Simulation summary

Task: estimate the r2SCAN+rVV10 result for an F atom (in ClF; bonded to Cl, and to Hf of the surface) of reacted ClF3 (split into ClF2 (on Hf) and F (on Hf)) on amorphous HfO2 with 6.7 F atoms/nm² (coverage 0.84 per nm²) (remark: one small patch, and a learned potential made the glass; the surface is metastable, as it has a lower form; other products may be lower).
Answer: bond length F-Cl 1.73 Å, bond length F-Hf (to the surface) 2.54 Å and height above the adsorbate-free surface's top heavy atom -1.6 Å